Calculated properties

IrCoNiCu [Pmm2] by PBE => volume 12 Å³/atom
Al2 Ge2 La1 [P$\bar{3}$m1, No. 164], neutral germanium-on-aluminum antisite defect ($\mathrm{Ge_{Al}}$), under -1.5% of biaxial strain in the (0001) plane, 45-atom cell, from the pure elements by r2SCAN => formation energy 1.1 eV
C3 Nb1 Ta2 [I4/mmm, No. 139] by PBEsol => lattice constant a 3.140 Å, lattice constant c 13.34 Å, density 12.40 g/cm³, mean distance to the nearest neighbour 2.205 Å, shortest distance between two atoms 2.189 Å
SnSi2 [P3m1], (11-20) surface, 8.3 Å film, hydrogen-capped by PW91 => ionization potential 4.7 eV
ordered Si$_{0.5}$Ge$_{2.5}$C [P$\bar{4}$2m, No. 111] by GFN1-xTB (tight binding) => volume 18 Å³/atom
MgGe2O5 [Cmcm] by rigid-ion Morse (force field) => volume 11 Å³/atom
Li4 O8 S1 Se1 [P$\bar{1}$, No. 2] by SevenNet-0 (machine-learned potential) => shear modulus (Hill average) 15.71 GPa, Young's modulus (Hill average) 41.05 GPa, highest zone-centre vibration of the computed cell 1093 cm⁻¹, energy of mixing from Li2SO4 and Li2SeO4 in the P21/c structure 3.542 meV/atom, Poisson's ratio (Hill average) 0.306, longitudinal speed of sound in a polycrystal 4.809 km/s
Ge1 Hf1 O8 Ti1 Zr1 [P222, No. 16] by PBEsol (remark: doubtful) => hole mass (harmonic mean over directions) 2.447 m_e
N4 Na2 P1 Sb1 [I$\bar{4}$, No. 82] by r2SCAN (remark: doubtful: it includes the strain energy of another functional's geometry) => energy of mixing from NaPN2 and NaSbN2 in the I-42d structure 13.40 meV/atom
C11b tungsten disilicide (001) surface, 15.6 Å film by LDA (remark: doubtful: it includes the strain energy of another functional's geometry) => surface energy 2.9 J/m2
ordered GaTe$_{0.25}$Se$_{0.75}$ [P2/m, No. 10], 2D slab, 2 layers by HSE06@PBE => theoretical band gap 2.0 eV
zirconium mononitride [P6$_3$/mmc, No. 194], neutral nitrogen monovacancy ($\mathrm{V_{N}}$), under +0.8% of biaxial strain in the (0001) plane, 36-atom cell by PBEsol => density of states within about 0.4 eV of the Fermi level 0.285 states/eV per atom
AlBNP [P3m1], (11-20) surface, 9.5 Å film by PBEsol (remark: doubtful: it includes the strain energy of another functional's geometry) => surface energy 1.4 J/m2
ordered Al$_{0.5}$In$_{0.5}$Te$_{0.25}$Se$_{0.375}$S$_{0.375}$ [P3m1, No. 156] by LDA => formation energy -0.6 eV/atom
L12 ZrIr3 [Pm-3m], (111) surface, 11.5 Å film by BLYP (remark: doubtful: it includes the strain energy of another functional's geometry) => surface energy 2.0 J/m2
Cl4 Pb1 Sr1, film, in (11$\bar{2}$0) orientation,, about 8 Å thick ({110} on the underlying cubic axes) by PBE => electron affinity 2.8 eV